Computed values

According to HSE06 + spin-orbit coupling, Si1−xGex (x = 0.03125)/Si1−xSnx (x = 0.0625) grown on Si(001) has an electron barrier from the first layer into the second of -0.0275 eV, a hole barrier from the first layer into the second of -0.224 eV, a theoretical first layer's gap of 1.10 eV and a theoretical second layer's gap of 0.846 eV. At the a dielectric-dependent hybrid + spin-orbit coupling level, β-Al1.25In0.5Ga0.25O3/β-AlGaO3 grown on β-Ga2O3(−201) shows an electron barrier from the first layer into the second of 0.198 eV, a theoretical first layer's gap of 5.59 eV and a theoretical second layer's gap of 6.05 eV. According to HSE06 + spin-orbit coupling, GaP/GaAs1−xPx (x = 0.5625) grown on GaP(001) has an electron barrier from the first layer into the second of -0.0104 eV, a hole barrier from the first layer into the second of -0.356 eV, a theoretical first layer's gap of 2.22 eV and a theoretical second layer's gap of 1.85 eV. At the HSE06 + spin-orbit coupling level, In0.1875Al0.6875Ga0.125P/Al0.125Ga0.875As0.3125P0.6875 grown on GaAs(001) shows an electron barrier from the first layer into the second of 0.234 eV, a hole barrier from the first layer into the second of -0.523 eV, a theoretical first layer's gap of 1.99 eV and a theoretical second layer's gap of 1.70 eV. At the HSE06 + spin-orbit coupling level, InxAl1−xP (x = 0.8125)/InP grown on InP(001) shows an electron barrier from the first layer into the second of -0.250 eV, a hole barrier from the first layer into the second of -0.0412 eV, a theoretical first layer's gap of 1.68 eV and a theoretical second layer's gap of 1.38 eV. According to HSE06 + spin-orbit coupling, InxGa1−xAs (x = 0.875)/In0.3125Ga0.6875As0.75Sb0.25 grown on InP(001) has an electron barrier from the first layer into the second of 0.286 eV, a hole barrier from the first layer into the second of -0.160 eV, a theoretical first layer's gap of 0.369 eV and a theoretical second layer's gap of 0.495 eV. At the HSE06 + spin-orbit coupling level, ZnxCd1−xSe (x = 0.1875)/Hg0.1875Cd0.3125Mg0.5S0.3125Se0.6875 grown on InP(001) shows an electron barrier from the first layer into the second of 0.216 eV, a hole barrier from the first layer into the second of 0.369 eV, a theoretical first layer's gap of 1.46 eV and a theoretical second layer's gap of 2.04 eV. At the HSE06 + spin-orbit coupling level, AlxGa1−xN (x = 0.1875)/In0.1875Al0.4375Ga0.375N grown on Al0.1875Ga0.8125N(10−10) shows an electron barrier from the first layer into the second of -0.251 eV, a theoretical first layer's gap of 3.62 eV and a theoretical second layer's gap of 3.33 eV. At the HSE06 + spin-orbit coupling level, Si/Si0.78125Ge0.1875Sn0.03125 grown on Si(001) shows an electron barrier from the first layer into the second of 0.0443 eV, a hole barrier from the first layer into the second of -0.324 eV, a theoretical first layer's gap of 1.12 eV and a theoretical second layer's gap of 0.843 eV. At the HSE06 + spin-orbit coupling level, GaAs/Al0.25Ga0.75As0.8125Sb0.1875 on GaAs(001) shows an electron barrier from the first layer into the second of 0.221 eV, a hole barrier from the first layer into the second of -0.156 eV, a theoretical first layer's gap of 1.30 eV and a theoretical second layer's gap of 1.37 eV. At the HSE06 + spin-orbit coupling level, AlAs1−xPx (x = 0.625)/AlP grown on GaP(001) shows an electron barrier from the first layer into the second of -0.0352 eV, a hole barrier from the first layer into the second of 0.335 eV, a theoretical first layer's gap of 1.90 eV and a theoretical second layer's gap of 2.20 eV. According to HSE06 + spin-orbit coupling, In0.1875Al0.625Ga0.1875As0.375P0.625/GaAs1−xPx (x = 0.1875) grown on GaAs(001) has an electron barrier from the first layer into the second of 0.00432 eV, a hole barrier from the first layer into the second of -0.532 eV, a theoretical first layer's gap of 1.99 eV and a theoretical second layer's gap of 1.46 eV. At the HSE06 + spin-orbit coupling level, InP/MgSe grown on InP(110) (remark: this method failed a lab check: barrier for electrons) shows an electron barrier from the first layer into the second of 0.751 eV. According to HSE06 + spin-orbit coupling, GaAs1−xPx (x = 0.3125)/AlAs grown on GaAs(001) has an electron barrier from the first layer into the second of -0.0804 eV, a hole barrier from the first layer into the second of 0.502 eV, a theoretical first layer's gap of 1.55 eV and a theoretical second layer's gap of 1.97 eV. At the HSE06 + spin-orbit coupling level, In0.4375Al0.3125Ga0.25P/GaAs grown on GaAs(001) shows an electron barrier from the first layer into the second of -0.191 eV, a hole barrier from the first layer into the second of -0.651 eV, a theoretical first layer's gap of 2.15 eV and a theoretical second layer's gap of 1.30 eV. At the HSE06 + spin-orbit coupling level, Si/Si1−xGex (x = 0.1875) grown on Si0.5Ge0.5(001) shows an electron barrier from the first layer into the second of 0.144 eV, a hole barrier from the first layer into the second of -0.0876 eV, a theoretical first layer's gap of 0.793 eV and a theoretical second layer's gap of 0.849 eV. At the a dielectric-dependent hybrid + spin-orbit coupling level, SrHfO3/LaScO3 on KNbO3(001) (remark: this method failed a lab check: barrier for electrons) shows an electron barrier from the first layer into the second of 0.419 eV. According to HSE06 + spin-orbit coupling, InxAl1−xP (x = 0.8125)/InxAl1−xAs (x = 0.25) grown on In0.0625Ga0.9375As(001) has an electron barrier from the first layer into the second of 0.142 eV, a hole barrier from the first layer into the second of -0.176 eV, a theoretical first layer's gap of 1.87 eV and a theoretical second layer's gap of 1.83 eV. According to HSE06 + spin-orbit coupling, In0.125Al0.1875Ga0.6875As/Ge grown on Ge(110) (remark: this method failed a lab check: barrier for electrons) has an electron barrier from the first layer into the second of -0.0696 eV. According to HSE06 + spin-orbit coupling, AlAs0.625P0.375/In0.0625Al0.9375As on GaAs(110) has an electron barrier from the first layer into the second of 0.130 eV, a hole barrier from the first layer into the second of -0.219 eV, a theoretical first layer's gap of 1.99 eV and a theoretical second layer's gap of 1.90 eV. At the HSE06 + spin-orbit coupling level, AlAs0.75Sb0.25/In0.5Al0.5As on InP(110) shows an electron barrier from the first layer into the second of -0.297 eV, a hole barrier from the first layer into the second of 0.118 eV, a theoretical first layer's gap of 1.60 eV and a theoretical second layer's gap of 1.42 eV. At the HSE06 + spin-orbit coupling level, In0.6875Al0.125Ga0.1875As0.125P0.875/InxAl1−xAs (x = 0.6875) grown on In0.625Al0.375As(001) shows an electron barrier from the first layer into the second of -0.193 eV, a hole barrier from the first layer into the second of -0.163 eV, a theoretical first layer's gap of 1.35 eV and a theoretical second layer's gap of 0.990 eV. At the HSE06 + spin-orbit coupling level, InxGa1−xN (x = 0.25)/AlxGa1−xN (x = 0.375) grown on ZnO(10−10) shows an electron barrier from the first layer into the second of 0.886 eV, a theoretical first layer's gap of 2.42 eV and a theoretical second layer's gap of 3.63 eV. At the HSE06 + spin-orbit coupling level, ZnO/Mg0.25Cd0.0625Zn0.6875O grown on ZnO(10−10) shows an electron barrier from the first layer into the second of 0.179 eV, a theoretical first layer's gap of 2.47 eV and a theoretical second layer's gap of 2.88 eV. According to a dielectric-dependent hybrid + spin-orbit coupling, SrTiO3/KTaxNb1−xO3 (x = 0.75) grown on KTa0.75Nb0.25O3(001) (remark: this method failed a lab check: barrier for electrons) has an electron barrier from the first layer into the second of -0.276 eV. At the a dielectric-dependent hybrid + spin-orbit coupling level, β-AlxIn1−xGaO3 (x = 0.75)/β-(AlxGa1−x)2O3 (x = 0.25) grown on β-Ga2O3(001) shows an electron barrier from the first layer into the second of -0.0521 eV, a theoretical first layer's gap of 5.50 eV and a theoretical second layer's gap of 5.39 eV. At the HSE06 + spin-orbit coupling level, In0.125Al0.375Ga0.5N/In0.1875Ga0.8125N on GaN(0001) shows an electron barrier from the first layer into the second of -0.570 eV and a theoretical second layer's gap of 2.39 eV. According to HSE06 + spin-orbit coupling, HgxMg1−xS (x = 0.25)/MgS grown on GaAs(001) has an electron barrier from the first layer into the second of 1.02 eV, a hole barrier from the first layer into the second of 0.639 eV, a theoretical first layer's gap of 2.88 eV and a theoretical second layer's gap of 4.53 eV. According to HSE06 + spin-orbit coupling, AlxGa1−xSb (x = 0.75)/Al0.75Ga0.25P0.3125Sb0.6875 grown on InAs0.375P0.625(001) has an electron barrier from the first layer into the second of -0.124 eV, a hole barrier from the first layer into the second of 0.300 eV, a theoretical first layer's gap of 1.11 eV and a theoretical second layer's gap of 1.28 eV. According to HSE06 + spin-orbit coupling, InP/In0.25Al0.75As0.9375P0.0625 grown on InP(001) has an electron barrier from the first layer into the second of 0.475 eV, a hole barrier from the first layer into the second of -0.124 eV, a theoretical first layer's gap of 1.38 eV and a theoretical second layer's gap of 1.73 eV. At the HSE06 + spin-orbit coupling level, In0.5625Ga0.4375As0.25P0.75/In0.25Al0.1875Ga0.5625As on GaAs(001) shows an electron barrier from the first layer into the second of 0.0135 eV, a hole barrier from the first layer into the second of -0.273 eV, a theoretical first layer's gap of 1.52 eV and a theoretical second layer's gap of 1.26 eV. At the HSE06 + spin-orbit coupling level, AlAs0.3125P0.6875/In0.1875Al0.8125P on AlAs0.3125P0.6875(001) shows an electron barrier from the first layer into the second of 0.0572 eV, a hole barrier from the first layer into the second of 0.0772 eV, a theoretical first layer's gap of 2.09 eV and a theoretical second layer's gap of 2.23 eV.